Computed values

When monoclinic ordered Mg$_{0.5}$Hg$_{0.5}$S (Cm, #8) is calculated with r2SCAN, the n-type DOS effective mass is 0.21 m_e, the effective conduction band density of states (300 K) is 2.4e+18 cm⁻³, the ΔE to next CB is 1.36 eV, the effective mass of a hole (m*$_{h}$) is 0.82 m_e, the hole density-of-states effective mass is 1.4 m_e and the valence band effective density of states N$_{v}$ at room temperature is 4.1e+19 cm⁻³. When monoclinic FrTl$_{5}$F$_{6}$ (C2/m, #12) is calculated with r2SCAN, the energy above the hull (EAH) is 48 meV per atom, the mass density is 8.09 g cm⁻³ and the spin-orbit-corrected formation energy per atom is -1.909 eV atom⁻¹.